compound & space group & functional & remark & alloy formation enthalpy from the R-3c parent compounds Sc$_2$O$_3$ and Ga$_2$O$_3$ [meV per atom] \\
\hline
Ga$_3$ScO$_6$ & R3, No. 146 & LDA & doubtful: it includes the strain energy of another functional's geometry & 24.36 \\